{"formula": "TiN(100) (clean surface)", "case": "surface Ti atom (bonded to 5 N, and to Cl of the adsorbate; level with the adsorbate-free surface's top heavy atom; one of 4 alike) beside intact adsorbed SnCl4, coverage 0.86 per nm²", "xc": "PBEsol ΔSCF on r2SCAN+rVV10 geometries", "remark": "its lab check passed, but had no case like this; its calibration, in a metal, may not carry over", "core-level Ti 2p3/2 binding energy (from the Fermi level, calibrated to one measured line) [eV]": 454.99}
{"formula": "bare C54-TiSi2(001)", "case": "surface Ti atom (bonded to 8 Si, and to Cl of the adsorbate; 0.1 Å above the adsorbate-free surface's top heavy atom; one of 2 alike) beside reacted SnCl4 (split into Cl2Sn (on Si and Ti) and 2 × Cl (on Ti)), coverage 0.64 per nm²", "xc": "RPBE ΔSCF on r2SCAN+rVV10 geometries", "remark": "its lab check passed, but had no case like this; the thin slab distorts; the surface is metastable, as it has a lower form; its calibration, in a metal, may not carry over; other products may be lower", "core-level Ti 2p3/2 binding energy (from the Fermi level, calibrated to one measured line) [eV]": 454.23}
{"formula": "TiO2(001) (anatase, hydroxylated, terminal OH at 4.7 nm⁻²)", "case": "surface Ti atom (bonded to 5 O and H; 1.7 Å below the adsorbate-free surface's top heavy atom) beside intact adsorbed SiH2Cl2, coverage 0.78 per nm²", "xc": "PBEsol ΔSCF on r2SCAN+rVV10 geometries", "remark": "its lab check passed, but had no case like this; the real surface's full reconstruction is left out; partly dissociated, with a bond stretched by over 18%; its calibration, in a metal, may not carry over; less sure for a transition metal in a compound", "core-level Ti 2p3/2 binding energy (from the vacuum level of the adsorbate-free surface, calibrated to one measured line) [eV]": 463.08}